Formula, Space group, Functional, Result
C10H12CoN6O6, #15, r2SCAN+rVV10, mean Bader basin volume (Co) 9.1 Å³; mean Bader basin volume (C) 7.7 Å³; mean Bader basin volume (O) 16.9 Å³; mean Bader basin volume (N) 14.9 Å³; mean Bader basin volume (H) 3.5 Å³
AgCd2PuO6, #146, r2SCAN+U, largest spin moment within a sphere 1.49 μB
Pt(HF2)F4, C2/m, r2SCAN+rVV10, mean spins with what they induce (Pt) 1 μB
La2NiAgC, #123, r2SCAN meta-GGA, volume 21.4 Å³/atom
Sr2Pd3ZnSb4, #115, r2SCAN meta-GGA, states at Fermi level with spin-orbit coupling 0.32 per eV per atom
Bi2Te7Cl8, #2, r2SCAN+rVV10, elastic constant (C45) 1.0 GPa; elastic constant (C46) -0.1 GPa; elastic constant (C56) 0.9 GPa
C7H14Br2O3, #31, HSE06 hybrid DFT, computed least direct gap 5.98 eV; computed band gap with spin-orbit coupling 5.69 eV
ZnNiP4O12, #15, r2SCAN+U shifted to the HSE06 gap, onset of direct absorption at 1 per μm 6.17 eV; computed onset above band gap 0.03 eV; onset of direct absorption at 10 per μm 8.56 eV; direct absorption at 589 nm 0.00 per μm; efficiency of an ideal solar cell 0.5 μm thick by direct absorption 0.0 %